First-principles data

crystal; case; functional; Al–Sb_LG distance (LG: leaving group) [Å]; imag. freq. (abs. value) [1/cm]
transition state 2 of the aqueous-phase AlCl₂(H₂O)-SbH₂ + H₃PO₄ reaction (Al–Sb scission, cluster model of AlSb); "3 further explicit waters, etchant at 1 mol/L, a path on which the metal first binds the new group; at this point: Al-Sb breaks and 2 H transfers"; B3LYP-D4/C-PCM; 2.804; 1189